Calculated properties

Formula, Symmetry, Theory, Result
sodium uranium neptunium nitride (Na4U3NpN8), "R-3m, No. 166", r2SCAN meta-GGA, Bader volume averaged over Na sites 9.1 Å^3; Bader volume averaged over U sites 16.7 Å^3; Bader volume averaged over Np sites 17.8 Å^3; Bader volume averaged over N sites 17.0 Å^3
sodium cerium manganese sulfide (Na2CeMnS4), "Imma, No. 74", r2SCAN shifted to the HSE06 gap, refractive index n along [100] at λ = 589 nm 2.49; refractive index nb at 589 nm 2.30; c-axis refractive index at 589 nm 2.67
Zr3IrAu2Al3, P-62m, r2SCAN meta-GGA, real part of the dielectric function at 633 nm 5.3; imaginary relative permittivity (2nk) at 633 nm 21
SrAg2ZnAl, Imm2, r2SCAN meta-GGA, real part of the dielectric function at 633 nm -16; imaginary relative permittivity (2nk) at 633 nm 16
copper titanium sulfide (CuTiS2), "R3m, No. 160", r2SCAN meta-GGA, unsigned quadrupole coupling constant (QCC) of Ti 13.5 MHz; highest ν_NQR(Ti) 2.88 MHz
lanthanum yttrium vanadium oxide (LaYV2O8), "I-4m2, No. 119", r2SCAN meta-GGA, calculated V(∂Eg^dir/∂V) -0.87 eV; bulk modulus 122 GPa
Ca6Ge5N2, "Pmmn, No. 59", r2SCAN meta-GGA, ħω_p 2.02 eV; rms band velocity at the Fermi level 5.57 ×10⁵ m/s; product of electrical resistivity ρ and carrier mean free path λ 67.9 ×10⁻¹⁶ Ω m²; minimum plasma frequency 0.49 eV; plasma frequency along the direction where it is highest 3.36 eV; product of bulk resistivity and mean free path (ρ0λ) along the optimal axis 24.5 ×10⁻¹⁶ Ω m²
Cr2Rh3Ir4 intermetallic, "C2/m, No. 12", r2SCAN meta-GGA, E_form -0.14 eV/atom
Pd5AgS, P4/mmm, r2SCAN meta-GGA, real part of the dielectric function at 633 nm -4.7; imaginary relative permittivity (2nk) at 633 nm 17
Ti4CoGa3 intermetallic, "P4/mmm, No. 123", r2SCAN meta-GGA, Ti 3d partial density of states at the Fermi level per eV per Ti atom 0.99; Co 3d partial density of states at the Fermi level per eV per Co atom 0.35; Ga 4s partial density of states at the Fermi level per eV per Ga atom 0.009; Ga 4p partial density of states at the Fermi level per eV per Ga atom 0.13
C16H11AgN4O3, P-1, r2SCAN+rVV10, number of 2p electrons per nitrogen atom in filled states 3.0; centre of gravity of the occupied N 2p states with respect to the top of the valence band -5.25 eV; number of 1s electrons per hydrogen atom in filled states 0.6; centre of gravity of the occupied H 1s states with respect to the top of the valence band -6.49 eV
scandium titanium gold nitride (Sc2TiAuN), "P4/mmm, No. 123", r2SCAN meta-GGA, calculated band gap 0.00 eV
thorium americium oxide (Th4AmO10), "I4/mmm, No. 139", r2SCAN meta-GGA, net magnetic moment μ 0.33 Bohr magnetons per atom
sodium strontium actinium telluride (NaSr2AcTe4), "P2/m, No. 10", r2SCAN+rVV10 shifted to the HSE06 gap, index of refraction at 43° to the a-axis for a wavelength of 589 nm 2.60; refractive index nb at 589 nm 2.63; refractive index at 589 nm at 24° to the c axis 2.67
LaSbS3, "P21/c, No. 14", r2SCAN+rVV10, number of 5d electrons per lanthanum atom in filled states 1.7; number of 4f electrons per lanthanum atom in filled states 0.2; centre of gravity of the occupied La 4f states with respect to the top of the valence band -1.70 eV; number of 5s electrons per antimony atom in filled states 1.7; centre of gravity of the occupied Sb 5s states with respect to the top of the valence band -8.85 eV; number of 5p electrons per antimony atom in filled states 2.5
lead uranium fluoride (PbUF6), "Fm-3m, No. 225", HSE06 hybrid DFT, calculated min. direct gap 3.61 eV
potassium americium oxide (K6AmO6), "R-3, No. 148", r2SCAN shifted to the HSE06 gap, calculated onset energy in excess of the band gap Eg 0.06 eV; energy at which direct absorption first reaches 10 per micrometre 3.08 eV; absorption coefficient at 589 nm from direct transitions 0.00 per μm; theoretical maximum power conversion efficiency of a 0.5 μm thick solar cell from direct absorption 6.6 %
BaBe2(PO4)2, P-3m1, r2SCAN meta-GGA, Bader volume averaged over Ba sites 24.6 Å^3; Bader volume averaged over Be sites 1.3 Å^3; Bader volume averaged over P sites 2.7 Å^3; Bader volume averaged over O sites 15.6 Å^3
Rb2KPdO2, Pnnm, r2SCAN+rVV10, energy offset ΔE to the next same-spin valence band 0.00 eV
rubidium silver palladium fluoride (Rb3AgPd2F9), "P-3m1, No. 164", r2SCAN meta-GGA, nearest-neighbour bond length d(Pd–F) 2.10 Å; nearest-neighbour bond length d(Ag–F) 2.24 Å; nearest-neighbour bond length d(Rb–F) 3.03 Å
Zr4V3WFe4, Amm2, r2SCAN meta-GGA, Zr spin moment magnitude (with SOC) 0.28 μB
C10H10O12Zn2, "P21/c, No. 14", r2SCAN+rVV10, density-of-states mass of conduction electrons 2.6 m_0; conduction-band effective DOS at 300 K 1.1e+20 cm^-3; energy offset of the second conduction band from the first 0.00 eV; hole mass 4.4 m_0; density of states effective mass of holes 6.1 m_0; effective DOS Nv (T = 300 K) 3.7e+20 cm^-3
Cs2SeS, "P21/c, No. 14", HSE06 hybrid DFT, calculated min. direct gap 2.93 eV; calculated band gap in the presence of spin-orbit coupling 2.77 eV
SrPu(BO3)2, R-3, r2SCAN shifted to the HSE06 gap, energy at which direct absorption first reaches 1 per micrometre 3.12 eV; calculated onset energy in excess of the band gap Eg 0.00 eV; energy at which direct absorption first reaches 10 per micrometre 4.63 eV; absorption coefficient at 589 nm from direct transitions 0.00 per μm; theoretical maximum power conversion efficiency of a 0.5 μm thick solar cell from direct absorption 2.3 %